When Sc substituting for Nb in NbIr in P4/mmm (1 in 16) is calculated with r²SCAN, the substitutional energy is -0.37 eV.
When Sb substituting for Se (next to 3 Nb) in NbMoS2Se2 in P3m1 (1 in 8) is calculated with rev-vdW-DF2, the substitutional energy is 1.47 eV.
We ran PET-OMat-S (machine-learned potential) on Ge on the Al site (4-fold site) in Ca2Al2O5 (C2A) in Ima2 (1-in-8 replacement) and found that its substitutional energy is 4.96 eV.
We ran PET-MAD-S 1.6+D3(BJ) (machine-learned potential) on Pb on the Al site in Ga5AlSb6 in Pmm2 (1-in-4 replacement) and found that its substitutional energy is 1.06 eV.
When Rb substituting for Na in Na2RuF6 in P-31m (1 in 6) is calculated with PET-OMat-S (machine-learned potential), the substitutional energy is 0.41 eV.
We ran LDA on Sb substituting for Te in PbCd3Se3Te in Pmm2 (1 in 4) (remark: doubtful: it includes the strain energy of another functional's geometry) and found that its substitutional energy is 1.48 eV.
We ran PET-OMat-S (machine-learned potential) on Te on the Se site (4-fold site) in Cr4TiSe8 in P-3m1 (1-in-16 replacement) and found that its substitutional energy is 0.52 eV.
We ran MACE-MPA-0 (machine-learned potential) on Pt on the Ga site in SC16 gallium monoarsenide in Pa-3 (1-in-32 replacement) and found that its substitutional energy is 0.56 eV.
When Ga substituting for Zn in TiZnIn2 in P4/mmm (1 in 8) is calculated with HSE06, the substitutional energy is 0.18 eV.
We ran r2SCAN+rVV10 on Au substituting for Si in Fe3Si in Fm-3m (1 in 8) and found that its substitutional energy is 2.19 eV.
When As substituting for Ge (next to 1 Ge and 3 Sn) in Sn5Ge7 in P3 (1 in 21) is calculated with LDA (remark: doubtful), the substitutional energy is 0.08 eV.
We ran r²SCAN on Al on the Ge site in LaZn2GaGe in Cmme (1-in-6 replacement) and found that its substitutional energy is 0.38 eV.
We ran PET-OMat-S (machine-learned potential) on Ca on the Ta site in 2H-tantalum(IV) selenide in P63/mmc (1-in-8 replacement) (remark: doubtful: it includes the strain energy of another functional's geometry) and found that its substitutional energy is 0.72 eV.
We ran PET-OMAD-S (machine-learned potential) on S on the B site in Mg2B in C2/m (1-in-18 replacement) and found that its substitutional energy is 0.90 eV.
When As substituting for Bi in skippenite (Bi2Se2Te) in R-3m (1 in 14) is calculated with LDA (remark: doubtful: it includes the strain energy of another functional's geometry), the substitutional energy is 0.76 eV.
When Ni on the Al site in Nb2AlC MAX phase in P63/mmc (1-in-8 replacement) is calculated with mBEEF (remark: doubtful: it includes the strain energy of another functional's geometry), the substitutional energy is 1.52 eV.